Task: estimate the PBEsol result for Al6PN5 [Cm].
Answer: reciprocal of the direction-averaged inverse hole effective mass 0.737 m₀

Task: estimate the PBEsol+D3(BJ) result for a sheet of CuI [P3m1] (2 layers).
Answer: reciprocal of the direction-averaged inverse hole effective mass 0.498 m₀

Q: What does PBEsol give for Cs4As3Cl3 [Cm] (remark: doubtful)?
A: The reciprocal of the direction-averaged inverse hole effective mass is 5.842 m₀.

Q: What does PBE give for LaYTa2O8 [P1]?
A: The reciprocal of the direction-averaged inverse hole effective mass is 2.137 m₀.